Simulation summary

| Crystal | System | Method | Remark | Wave number (harmonic) [cm⁻¹] |
|---|---|---|---|---|
| OH-terminated α-cristobalite SiO$_2$(101) with 4.9 single Si-OH groups per nm² | band of the torsion of OH bonded to Si (mixed with the antisymmetric Ru-C stretch of C bonded to O and Ru; one mode per cell) at the reacting site after the step Ru(chd)(CO)3 → Ru(chd)(CO)2* + CO (chd = 1,3-cyclohexadiene), 1.6 nm² cell | r²SCAN+rVV10 | such values missed their lab check in r2SCAN+rVV10; the product may have lower forms | 528 |